According to an independent-particle absorption spectrum (r²SCAN+rVV10, shifted to HSE06's gap), HgAgNaO2 [Cc, monoclinic] (gap: HSE06, wavelength: 589, thickness: 500) has a computed absorption onset relative to the band gap of 0.46 eV, a polarization anisotropy of the absorption onset of 0.01 eV, an abs. coeff. (589 nm) of 5.58 per μm and a theoretical maximum solar cell efficiency for a film 500 nm thick of 17.9 %. According to r²SCAN+rVV10, CuY2RbS4 [Cmcm, orthorhombic] has a formation energy of -1.94 eV atom⁻¹.